Computed values

We ran r²SCAN on CsCl-type rhodium aluminide (+1% isotropic strain within the (111) plane) and found that its density of states within about 0.2 eV of the Fermi level is 0.271 states/eV per atom, its mean Fermi velocity is 5.733 10⁵ m/s, its energy relative to the unstrained cell is 3.333 meV/atom and its mean in-plane stress, positive in tension is 3.962 GPa.
When TiZrSn2P2 (P4mm) is calculated with LDA (VWN), the density of states within about 0.2 eV of the Fermi level is 0.512 states/eV per atom.
We ran r²SCAN on BaSrMg2SeS3 (Pmm2) and found that its mean distance from Sr to its 7 nearest neighbours is 3.226 Å.
When Mg2CuGaS4 (I-42m) is calculated with PET-OMAD-S (machine-learned potential), the bulk modulus is 68 GPa.
We ran HSE06 on LiBa2NS (P4/mmm) (remark: doubtful: it includes the strain energy of another functional's geometry) and found that its formation energy is -1.1 eV per atom.
When Sr3Bi2Se6 (R-3m) is calculated with r²SCAN+rVV10, the volume is 30 Å³ per atom.
We ran GFN1-xTB (tight binding) on SiGe (P3m1) (+3% isotropic strain within the (0001) plane) and found that its volume is 24 Å³ per atom.
We ran PET-OMat-S (machine-learned potential) on vanadium diantimonide (I4/mcm) (-2% isotropic strain within the (110) plane) and found that its energy relative to the unstrained cell is 10.02 meV/atom and its mean in-plane stress, positive in tension is -4.260 GPa.
When CdZn4SSe4 (I-4m2) is calculated with HSE06, the lattice constant a is 4.042 Å, the lattice constant c is 28.82 Å, the density is 5.090 g/cm³ and the mean distance to the nearest neighbour is 2.460 Å.
When Mg2Zn2S3Te (R3m) (+0.75% isotropic strain within the (0001) plane) is calculated with SevenNet-l3i5 (machine-learned potential), the energy relative to the unstrained cell is 0.740 meV/atom and the mean in-plane stress, positive in tension is 0.655 GPa.
When HgCd3Se3Te (P3m1) (at the lattice parameters of HgZn3Se3Te) is calculated with HSE06, the calculated smallest direct gap is 0.658 eV.
We ran HSE12s on CaYPt4Zn2 (P-6m2) and found that its volume is 19 Å³ per atom.
When PtNi2Zn (I-4m2) is calculated with r²SCAN, the net magnetic moment is 0.4 μB per atom.
We ran PBEsol on HfTiN2O (I4mm) (remark: doubtful) and found that its mean electron effective mass is 0.30 electron masses.
We ran r²SCAN on RaCd2Bi2 (P-3m1) and found that its lowest optical phonon at the zone centre (negative if imaginary) is 30.44 cm⁻¹.
We ran PET-OMat-S+D3(BJ) (machine-learned potential) on Sr2SnI6 (C2/m) ((001) biaxial strain, ε_∥ = +3%, ε_⊥ = 0) and found that its lowest optical phonon at the zone centre (negative if imaginary) is 18.53 cm⁻¹.
We ran PBEsol on BaSnBiTaO6 (Cm) and found that its mean electron effective mass is 0.64 electron masses.
We ran HSE06 on InGa3AlSb5 (R3m) ((0001) biaxial strain, ε_∥ = +2%, ε_⊥ = 0) and found that its calculated smallest direct gap is 0.268 eV.
We ran LAK on PbSn4Te5 (R-3m) (remark: doubtful: it includes the strain energy of another functional's geometry) and found that its formation energy is -0.2 eV per atom.
We ran r²SCAN on delafossite YCuO2 (R-3m) (-2% uniaxial strain along [11-20]) and found that its lattice constant c is 17.09 Å, its density is 5.054 g/cm³, its mean distance to the nearest neighbour is 1.925 Å, its shortest distance from Y to its first shell of neighbours is 2.269 Å, its longest distance from Y to its first shell of neighbours is 2.287 Å and its mean transverse strain is 0.488 %. Experimentally, unstrained YCuO2 (delafossite, R-3m) has a = 3.533, c = 17.136 Å.
When ZrSn2S2Se4 (C2/m) is calculated with r²SCAN+D3(BJ), the formation energy is -0.8 eV per atom.
When Sr2CdI6 (C2/m) is calculated with HSE06, the mean electron effective mass is 0.40 electron masses.
We ran PBEsol on K2TeBr4I2 (I4/m) and found that its elastic Debye temperature is 115.9 K.
We ran HSE06 on MgInZr8Au2 (I4/mmm) and found that its density of states within about 0.4 eV of the Fermi level is 0.568 states/eV per atom.